Crystal	Space group	Case	Theory	Remark	Result
cyclo[CCCHCHCHCH] surface species on ruthenium (10-15)	-	-	rev-vdW-DF2	-	total net Bader charge summed over the adsorbate atoms -0.74 e; adsorption-induced work function shift Δφ for a surface area of 1.35 nm² per adsorbate -0.35 eV; highest harmonic vibrational frequency of the adsorbate 3073 cm^-1
surface reaction cyclo[CH(SiH2)CHCHCHCH](ads) → Cp(ads) + SiH2(ads) on Si-terminated C49-TiSi2(021) (a < c < b setting)	-	-	rev-vdW-DF2	not checked against measurements	surface reaction energy ΔE, each adsorbate in its own cell 0.08 eV
gas-phase dissociative ionization e⁻ + Mo(O)Me → MoMe + O⁺ + 2 e⁻	-	-	B2GP-PLYP-D3(BJ)//ωB97X-D3(BJ)	not checked against measurements	0 K thermochemical threshold energy 19.88 eV
aqueous process yielding P(O)(OH)2(OGe(OH)2(SiH3)) + SiH4 from H3PO4 + Ge(OH)2(SiH3)2	-	undissociated solutes at 1 mol L⁻¹ in pure water, no explicit solvent molecules	PBE0-D3(BJ)/SMD//B3LYP-D4	checked against only a few measurements	reaction free energy at 25 °C -36.5 kJ/mol
an isolated pair of neutral Y and I atoms	-	lowest electronic state found, spin-unrestricted	scalar-relativistic r2SCAN	-	⟨S²⟩(R = 1.4 Å) 2.52; ⟨S²⟩(R = 1.5 Å) 6.01; ⟨S²⟩(R = 1.6 Å) 2.01; ⟨S²⟩(R = 1.8 Å) 0.00; ⟨S²⟩(R = 2 Å) 0.00; ⟨S²⟩(R = 2.2 Å) 0.00
OH-terminated α-cristobalite SiO2(101) bearing 4.9 single Si–OH groups per square nanometer	-	C atom (in C7H5O2Ru; bonded to O and Ru; one of 2 alike) of the adsorbed product of the step O-H* + RuCpEt(CO)2 → O-Ru(C5H5)(CO)2* + C2H6, surface coverage 0.61 nm⁻²	PBEsol ΔSCF on r2SCAN+rVV10 geometries	not checked against measurements; the product may have lower forms	core-level C 1s binding-energy shift (relative to C bonded to O and Ru in gaseous RuCpEt(CO)2) 0.74 eV
(110)-oriented rutile TiO2 with a bare surface	-	reaction Ti* + 4 Hacac(g) → Ti vacancy holding 4 H + Ti(acac)4(g) at a top Ti atom (originally bonded to 5 O), surface unit cell of 1.15 nm²	RPBE//r2SCAN+rVV10	r2SCAN+rVV10 missed its lab check on which materials etch; sensitive to the slab's thickness	overall reaction energy, normalised to the number of atoms removed 0.89 eV
isolated neutral K–Au atom pair	-	lowest-energy electronic state found	scalar-relativistic r2SCAN	-	HOMO energy at 0.7 Å -3.39 eV; HOMO energy at 0.8 Å -3.76 eV; HOMO energy at 0.9 Å -3.83 eV; HOMO energy at 1 Å -3.80 eV; HOMO energy at 1.1 Å -3.68 eV; HOMO energy at 1.2 Å -3.55 eV
low-density a-InGaZnO4 (ρ = 4.75 g/cm³)	-	O atom (bonded to 2 Ga and 1 Zn; 2.74 Å from the defect) at interstitial H (charge -1; as a hydroxyl; nearest metals Zn at 2.5 Å, In at 2.8 Å, Ga at 2.9 Å, In at 2.9 Å and Ga at 3.5 Å)	LAK on r2SCAN geometries	such values missed their lab check; a learned potential made the glass; it may ionize in a larger cell; metals trap two of the electrons, and in HSE06 such forms are almost never as stable as charge +1; includes a lasting rearrangement of the glass	¹⁷O C_Q 5.02 MHz
alpha-Al2O3	R-3c	C on O's site next to N on O's site, charge 0, spin 1/2, about C1 symmetry, nucleus: Al with 5 O at 1.86 to 2.02 Å and 1 C at 1.94 Å, 1.94 Å from the atom with the most spin	PBEsol on HSE06 geometries	the isotropic part lacks core polarization	isotropic hyperfine parameter a for ²⁷Al -22.6 MHz; b(²⁷Al) = (A_∥ − A_iso)/2 1.59 MHz
isolated neutral C–N atom pair	-	lowest state found, head-on (180° c.m. scattering), c.m. energies	scalar-relativistic PBE0	not checked against measurements	distance of closest approach at 1 eV 0.878 angstrom; distance of closest approach at 3 eV 0.856 angstrom; distance of closest approach at 10 eV 0.798 angstrom; distance of closest approach at 30 eV 0.700 angstrom; distance of closest approach at 100 eV 0.541 angstrom; distance of closest approach at 300 eV 0.3575 angstrom
Cu2O(100) with 5.6 bridging OH per 100 Å² (model for the native oxide on copper)	-	H2 adsorbed on a full inhibitor layer of ethanol (bound by EtOH + OH* → C2H5O* + H2O; 5.6 per nm²), in-plane cell area 1.43 nm², pressure of the gas 10 Pa	transition-state theory on optB88-vdW//r2SCAN+rVV10	r2SCAN+rVV10 missed its lab check on layers' densities and losses	log10(θ) at adsorption-desorption equilibrium for the intact molecule, 250 °C, reactions ignored -6.6
Al-site Cu at the [1-10] symmetric tilt Σ3 (112) grain boundary in CsCl-type RhAl	-	area per solute atom of 0.87 nm²	r²SCAN	not checked against measurements	lowest segregation energy, referenced to a substitutional site in bulk RhAl (negative values favour segregation) -0.08 eV
P occupying a Ni site at the coincidence-site-lattice Σ5 (210)[001] symmetric tilt boundary in fluorite NiSi2	-	area per solute atom of 1.30 nm²	GGA-PBEsol	not checked against measurements; a lower, rearranged form isn't counted	lowest segregation energy, referenced to a substitutional site in bulk NiSi2 (negative values favour segregation) -1.39 eV
Si substituting for Co at the coincidence interface of Si-terminated CoSi2(111) with N-terminated wurtzite AlN(000-1)	-	substituting on the most open Co site, one antisite atom per 1.10 nm², matched at 9:13 surface cells, rotated by 13.9°, AlN strained by 0.7% and 0.7%	r²SCAN	not checked against measurements; an idealized interface, with no sites tried inside the AlN	ΔE_seg from a substitutional site in bulk CoSi2 (negative = attractive) -0.03 eV
polar orthorhombic (Pca21) Hf0.5Zr0.5O2 with Sr on 3.12% of the cation sites and compensating vacancies on 1.56% of the O sites	-	(111) film at -1% biaxial strain, one quasi-random Zr16Hf15SrO63 cell, single domain, axis 1 the long one and 3 along the polarization as counted from fluorite	LDA	not checked against measurements	stiffness coefficient C11 414 GPa; stiffness coefficient C22 385 GPa; stiffness coefficient C33 369 GPa; stiffness coefficient C23 131 GPa; stiffness coefficient C13 139 GPa; stiffness coefficient C12 172 GPa
baddeleyite-type HfO2	-	substitutional aluminum on the hafnium site (Al_Hf), -1 charge state, 1 × 10²⁰ defects per cm³, excluding phonon scattering by free carriers	PBEsol (partly with r2SCAN force constants) + T-matrix and Boltzmann transport	the same calculation in r2SCAN missed its lab check on dopants that give free carriers; the host's anharmonic force constants fit less well than usual	average phonon-defect scattering rate at 1.5 THz due to the mass difference only 0.76 ns⁻¹; average phonon-defect scattering rate at 2 THz due to the mass difference only 2.3 ns⁻¹; average phonon-defect scattering rate at 3 THz due to the mass difference only 12 ns⁻¹; average phonon-defect scattering rate at 4 THz due to the mass difference only 38 ns⁻¹; average phonon-defect scattering rate at 6 THz due to the mass difference only 51 ns⁻¹; average phonon-defect scattering rate at 8 THz due to the mass difference only 19 ns⁻¹
Al on Sn's site in free-standing monolayer 1T-SnS2	-	-	HSE06	the defect holds the carrier little better than the perfect sheet does; such values missed their lab check	(1+/2+) double donor level above the valence band 0.01 eV; (1+/2+) double donor level below the conduction band 2.51 eV; charge-state transition energy E(+2/+1) on the absolute vacuum scale -7.43 eV
Al1 Ru1	#221	relaxed shear on the (110) plane in the [001] direction at a fixed hydrostatic pressure of −2 GPa, stress and strain measured from equilibrium at that pressure	r²SCAN	run without spin, though a magnetic state lies lower at the highest stress; past the first instability in r2SCAN	lowest phonon frequency at 21% shear strain (small-supercell wavevectors, translational modes excluded, negative if imaginary) -2.49 THz
the gas-phase dissociative electron attachment e⁻ + Ir(MeCp)(C2H4)2 → Ir(C2H4)2⁻ + MeCp	-	-	PBE0-D3(BJ)//ωB97X-D3(BJ)	not checked against measurements	0 K thermochemical threshold energy 2.94 eV
diamond cubic Si	#227	substitutional manganese dopant (Mn_Si), charge +1, spin 1, about Td symmetry, nucleus: Si with 3 Si at 2.35 Å and 1 Mn at 2.49 Å, 2.49 Å from the atom with the most spin, mean of 4 alike	HSE06	may be spin-contaminated; the isotropic part lacks core polarization	isotropic ²⁹Si hyperfine parameter A_iso 55.6 MHz; ²⁹Si anisotropic hyperfine parameter b (with A∥ = a + 2b) 16.0 MHz
aqueous half-reaction [Ru(C2H7NO)(H2O)4]³⁺ + e⁻ ⇌ [Ru(C2H7NO)(H2O)4]²⁺	-	ligand, in any protonation state: ethanolamine	PBE0-D3(BJ)/SMD//B3LYP-D4 with 12 explicit outer waters	the method's mean absolute error on like measurements is 0.19 V	standard reduction potential vs. SHE 0.06 V
one Ni adatom on free-standing graphene with an isolated C vacancy at a biaxial tensile strain of 2%	-	-	rev-vdW-DF2 on r2SCAN+rVV10 geometries	not checked against measurements; leaving the opening costs more	energy barrier for passing through the monolayer from the landing site 1.53 eV
polar orthorhombic (Pca21) HfO2 with Mg on 3.12% of the cation sites and compensating vacancies on 1.56% of the O sites	-	(001) film at +3% biaxial strain, one quasi-random Hf31MgO63 cell, uniform polarization reversal with the polar and spacer layers swapping roles	r2SCAN+rVV10	-	average relative displacement of anions and cations on polarization reversal 0.466 angstrom; effective anion charge averaged over the switching path -1.82 e